First-principles data

- Hf4SO7 [#1], -2% axial strain in the [010] direction: HSE06@PBE calculated smallest direct gap 4.901 eV
- Li2HN [#160]: PBE+D3(BJ) calculated smallest direct gap 2.873 eV
- cesium hafnium tin chloride (Cs4HfSnCl12) [#166]: GGA-PBE calculated smallest direct gap 3.008 eV
- hafnium tin sulfide (HfSnS4) [#164], under biaxial strain of +1.6% in the (0001) plane, other dimensions fixed: PBE+D3(BJ) calculated smallest direct gap 1.691 eV